Computed values

Crystal	Symmetry	System	experiment	Theory	Remark	CBM depth below vacuum [eV]
In$_{4}$AlP$_{5}$ (indium aluminum phosphide)	No. 119	(100) facet, 4.1 Å film	-	MGGAC	-	3.57
Rb$_{2}$SiH$_{5}$F	No. 107	(100) facet, 8.6 Å film	-	HLE17	-	1.85
BeZnGe$_{2}$As$_{4}$	No. 82	(100) facet, 11.0 Å film	-	DFT-HSE06	-	4.15
Li$_{2}$BaAs$_{2}$ (lithium barium arsenide)	No. 139	(100) facet, 9.0 Å film	-	DFT-HSE06	-	2.29
MgCd$_{2}$Zn$_{2}$Se$_{5}$ (magnesium cadmium zinc selenide)	No. 160	(11-20) facet, 6.2 Å film	-	DFT-HSE06	-	3.58
Cs2Li3I5	C2/m	(010) surface, 4.7 Å film	-	DFT-HSE06	-	1.76
InBiSe$_{2}$ (indium bismuth selenide)	No. 160	(11-20) facet, 4.2 Å film	-	DFT-HSE06	-	2.98
RuSeTe	P21/c	(100) surface, 12.3 Å film	-	DFT-r2SCAN	-	4.06
MgCu$_{2}$SiSe$_{3}$Te	No. 8	(010) facet, 8.2 Å film	-	PBEsol+U	-	3.93
YLuO3	R3c	(11-20) surface, 8.5 Å film	-	HSEsol	-	1.95
InAl$_{3}$N$_{4}$ (indium aluminum nitride)	No. 160	(11-20) facet, 6.4 Å film	-	DFT-HSE06	-	3.48
MgZn$_{2}$F$_{6}$ (magnesium zinc fluoride)	No. 162	(10-10) facet, 4.4 Å film	-	DFT-PBEsol	-	3.43
alpha-cristobalite SiO2	P41212	(101) surface, 12.3 Å film	SiO2 (phase not stated): electron affinity = 0.9 eV	v2-sregTM	-	2.68
NaLiZnSe2 (sodium lithium zinc selenide)	C2/m	(010) surface plane, 8.1 Å film	-	r²SCAN+D3(BJ)-ATM	-	2.68
SnPtO$_{4}$ (tin platinum oxide)	-	Ge replacing Sn (GeSn) in a sheet, 16.7% Ge	-	HSEsol	-	4.84
BeZnSe$_{2}$ (beryllium zinc selenide)	No. 26	(010) facet, 13.2 Å film	-	TASK	-	2.08
Sb$_{2}$SeTe$_{2}$	No. 2	two-dimensional (2D) nanosheet, 2 layers	-	r²SCAN+D3(BJ)	-	4.40
BaSrSeTe	R3m	(11-20) surface, 9.3 Å film	-	DFT-HSE06	-	1.95
fergusonite LaNbO4	C2/c	(110) surface, 4.9 Å film	-	DFT-r2SCAN	-	2.34
lithium metasilicate	No. 36	(110) facet, 4.7 Å film	-	PBEsol+D3(BJ)	-	1.64
H$_{4}$Al$_{2}$Si$_{2}$O$_{9}$	No. 1	two-dimensional (2D) nanosheet, 1 layer	-	r²SCAN+D3(BJ)	doubtful	3.52
Ca$_{2}$HgI$_{4}$ (calcium mercury iodide)	No. 166	two-dimensional (2D) nanosheet, 2 layers	-	HISS+SOC	-	2.43
Li$_{2}$ReBr$_{6}$ (lithium rhenium bromide)	No. 162	two-dimensional (2D) nanosheet, 1 layer	-	rVV10	not the ground state	5.32
ZrPt$_{2}$S$_{2}$Se$_{4}$	No. 8	two-dimensional (2D) nanosheet, 2 layers	-	r²SCAN+D3(BJ)	doubtful	4.95